Simulation summary

Hf2ZrN2 [R-3m]
functional: DFT-LDA
Wulff-averaged surface energy: 1.95 J m⁻²
surface area fraction of the dominant form on the equilibrium crystal shape: 88 %
flatness of the Wulff construction: 1
particle elongation (Gibbs–Wulff construction): 1.07
ECS sphericity: 0.84
E_form (5 nm NP): -1.519 eV per atom

Ca2MgAg3 [P6_3/mmc]
functional: r2SCAN meta-GGA
E_f: -0.25 eV per atom

ScTeSe [Cmcm]
functional: r2SCAN+rVV10
volume per atom: 26.5 Å^3/atom

SmZn12 [I4/mmm]
functional: r2SCAN meta-GGA
K0: 94 GPa

ZrNi4Pd [F-43m]
functional: r2SCAN meta-GGA
volume per atom: 12.7 Å^3/atom

DyPoBr [Pmmn]
functional: r2SCAN+rVV10
remark: 4f moments left out
magnetization M: 0.00 μ_B/atom

GeSiSe3 [P2_1/c]
functional: HSE06+D3
magnetization M: 0.00 μ_B/atom

ScZr2N2 [Immm]
functional: r2SCAN meta-GGA
K0: 163 GPa